DD-PBE0 + transition-state theory with r2SCAN prefactors predicts that the interstitial O2 molecule in InGaZnO4 (amorphous, low density, 5.53 g/cm³) (mean over sites beside voids) (remark: a learned potential made the glass; not checked against measurements; it may sooner change its charge at most sites; a lower hop is often missed; one hop doesn't show how mobile it is) has a log10 of the lowest-barrier hop's rate per second (charge 0, O2 moves to another place, at 100 °C) of -10.8, a log10 of the lowest-barrier hop's rate per second (charge 0, O2 moves to another place, at 250 °C) of -4.5 and a log10 of the lowest-barrier hop's rate per second (charge 0, O2 moves to another place, at 400 °C) of -1.1.